Computed values

* Ga4Al4P5As3 in Cm, #8, neutral H_i center, 32-atom supercell, elemental reference states: PBEsol (remark: doubtful) formation enthalpy 1.78 eV